| Crystal | Space group | Theory | Result |
|---|---|---|---|
| rhombohedral Li2ZnGeF6 | R3, #146 | r2SCAN meta-GGA | density of states effective mass for electrons 0.86 mₑ; N_c at room temperature 2e+19 cm⁻³; energy separation between the two lowest conduction bands 2.37 eV; hole mass 3.7 mₑ; DOS effective mass m*_DOS (holes) 14 mₑ; valence band effective density of states N_v at room temperature 1.3e+21 cm⁻³ |
| monoclinic Bi2MnScO6 | C2/c, #15 | r2SCAN+U | average volume per atom 13.1 Å³/atom |
| hexagonal Ir12In2Si7 | P-6, #174 | r2SCAN meta-GGA | ε_1 at 633 nm 4.8; imaginary dielectric function ε_2(633 nm) 21 |
| monoclinic Rb2Tl3InBr6 | C2/m, #12 | r2SCAN+rVV10 | effective electron mass in the b direction 0.32 mₑ; electron effective mass along c 0.32 mₑ; effective electron mass along a* 2.9 mₑ |
| orthorhombic Ca7Ag2Au2 | Imm2, #44 | r2SCAN meta-GGA | ρ × λ (worst axis) 23.1 ×10⁻¹⁶ Ω m² |
| monoclinic Cu6Zn5Ge | P2/m, #10 | r2SCAN meta-GGA | number of electrons in occupied 3d states per Cu atom 9.8; band center ε_3d − E_F of occupied Cu states -3.57 eV; number of electrons in occupied 3d states per Zn atom 10; band center ε_3d − E_F of occupied Zn states -7.90 eV; number of electrons in occupied 4s states per Ge atom 1.7; band center ε_4s − E_F of occupied Ge states -9.29 eV |
| hexagonal TaNb2B6 | P6/mmm, #191 | r2SCAN meta-GGA | imaginary part of the dielectric constant due to interband transitions at 3 eV 6.7; imaginary part of the dielectric constant due to interband transitions at 5 eV 10 |
| Ba3SrMo4O16 | P1 | r2SCAN meta-GGA | electron band mass 3.50 mₑ |
| monoclinic K3TlIn2Br6 | C2/m, #12 | r2SCAN+rVV10 | mean Bader charge on potassium atoms 0.83 e; mean Bader charge on thallium atoms 0.67 e; mean Bader charge on indium atoms 0.72 e; mean Bader charge on bromine atoms -0.77 e |
| monoclinic KAgPuBr5 | C2/c, #15 | r2SCAN+U | number of electrons in occupied 3p states per K atom 6.0; potassium 3p band centre (filled states only, valence band top at zero) -12.99 eV; number of electrons in occupied 4d states per Ag atom 9.9; silver 4d band centre (filled states only, valence band top at zero) -2.07 eV; number of electrons in occupied 6d states per Pu atom 1.8; number of electrons in occupied 5f states per Pu atom 5.3 |
| orthorhombic Y4AgInO | Cmcm, #63 | r2SCAN meta-GGA | number of electrons in occupied 4d states per Y atom 1.9; band center ε_4d − E_F of occupied Y states -1.90 eV; number of electrons in occupied 4d states per Ag atom 9.7; band center ε_4d − E_F of occupied Ag states -5.19 eV; number of electrons in occupied 5s states per In atom 1.2; band center ε_5s − E_F of occupied In states -5.82 eV |
| Sr2PtZn3Ge4 | P-4m2 | r2SCAN meta-GGA | N(E_F) with SOC 0.30 per eV per atom |
| orthorhombic CaAu10Bi | Pmmm, #47 | r2SCAN meta-GGA | ΔE_f -0.18 eV/atom |
| MoO2Cl2·H2O | Pmn21 | r2SCAN+rVV10 shifted to the HSE06 gap | refractive index n (λ → ∞) 2.03; optical dielectric constant 4.11; refractive index at a wavelength of 589 nm 2.12; static electronic birefringence 0.212; birefringence value (Δn) at λ = 589 nm 0.290; Abbe number 13 |
| Y3CoIn3Ge2 | P-62m | r2SCAN meta-GGA | magnetic moment per atom 0.00 μB/atom |
| tetragonal TiRuIr6 | P4/mmm, #123 | HSE06 hybrid DFT | calculated electronic band gap 0.00 eV |